First-principles data

Mg3CuO4 (space group I4/mmm) by r2SCAN -> theoretical density 4.48 g/cc, ΔE vs. competing phases 45 meV per atom, cohesive energy 4.93 eV atom⁻¹
Sn2Au2Ba (space group P4/nmm) by r2SCAN -> theoretical density 9.70 g/cc, ΔE vs. competing phases -36 meV per atom, cohesive energy 3.72 eV atom⁻¹, electronic DOS g(EF) 0.43 per eV per atom